Simulation summary

## hydroxylated monoclinic HfO2(-111), with 2.3 terminal OH and 2.3 bridging OH per nm², Br atom (in Br3Hf; bonded to Hf, and to Hf of the surface; one of 2 alike) of reacted HfBr4 (split into Br3Hf (on Hf and O) and Br (on Hf)), coverage 0.76 per nm²
r2SCAN on r2SCAN+rVV10 geometries results
remark: other products may be lower
Bader atomic charge q(Br) in the electronic ground state: -0.64 e
Bader charge of Br with the core hole (hole charge included): 0.06 e
screening electrons gained by the adsorbate with the core hole (Bader count, which overstates charge transfer): 0.22

## hydroxylated α-Al2O3(0001) slab carrying 15.3 bridging OH groups per square nanometer of surface, Br atom (bonded to Hf; accepting 2 H bonds from O; one of 4 alike) of intact adsorbed HfBr4, adsorbed at an areal density of 0.73/nm²
r2SCAN on r2SCAN+rVV10 geometries results
Bader atomic charge q(Br) in the electronic ground state: -0.63 e
Bader charge of Br with the core hole (hole charge included): 0.07 e
screening electrons gained by the adsorbate with the core hole (Bader count, which overstates charge transfer): 0.17
spread of the Br 3d5/2 initial-state shifts across like atoms (highest minus lowest): 0.13 eV